Compound & Case & Method & Remark & Equivalent sphere diameter below which it is more stable than the monoclinic (P21/c) phase (at that phase's density) [nm] \\
\hline
Wulff-shaped particle of tetragonal (P42/nmc) Hf0.5Zr0.5O2 & bare, from bulk and surface energies alone & LDA on r2SCAN+rVV10 geometries & the same calculation in r2SCAN+rVV10 missed its lab check; rough under about 2 nm & 0.62 \\
Wulff-shaped particle of cubic P-43m ZrO2 & bare, from bulk and surface energies alone & PBEsol on r2SCAN+rVV10 geometries & the same calculation in r2SCAN+rVV10 missed its lab check; rests on films that keep their phase only while their symmetry is held; rough under about 2 nm & 0.72 \\
Wulff-shaped particle of cubic P-43m HfO2 & bare, from bulk and surface energies alone & LDA on r2SCAN+rVV10 geometries & the same calculation in r2SCAN+rVV10 missed its lab check; rests on films that keep their phase only while their symmetry is held; rough under about 2 nm & 1.1 \\